Al(CH3CH(CH2)CH3)2 adsorbed on Al/Cu-terminated η2-CuAl(001) (axes b < c < a) by rev-vdW-DF2 -> shortest bond from adsorbate Al to surface Al 2.60 Å, shortest bond from adsorbate Al to surface Cu 2.75 Å, shortest bond from adsorbate C to surface Al 2.28 Å, longest Al-C bond length within the adsorbate 2.15 Å, longest C-C bond length within the adsorbate 1.54 Å
Al(CH3CH(CH2)CH3)(CH2CHCH2) adsorbed at the (100) face of NiAl with Al termination by rev-vdW-DF2 -> shortest bond from adsorbate Al to surface Al 2.72 Å, shortest bond from adsorbate C to surface Al 2.03 Å, longest Al-C bond length within the adsorbate 2.55 Å, longest C-C bond length within the adsorbate 1.55 Å